First-principles data

Crystal & System & Theory & Remark & Result \\
\hline
HfCl₄ adsorption on clean P6_3mc ZnO(101̄0) & coverage 0.75 per nm², intact & RPA@PBEsol//r²SCAN+rVV10 & not checked against measurements & binding energy to the surface (negative if bound) -3.68 eV \\
(001) SrTiO₃/LaAlO₃ perovskite SL & 3 and 1 cation planes in turn, stress-free, space group P4bm, pseudocubic axes a ≤ b & PBEsol on r²SCAN+rVV10 geometries & not checked against measurements & average Born effective charge of Sr along the a axis 2.53 e; site-averaged b-axis Born effective charge of strontium 2.53 e; mean strontium Born dynamical charge along c 2.69 e; average Born effective charge of La along the a axis 4.34 e; site-averaged b-axis Born effective charge of lanthanum 4.34 e; mean lanthanum Born dynamical charge along c 4.16 e \\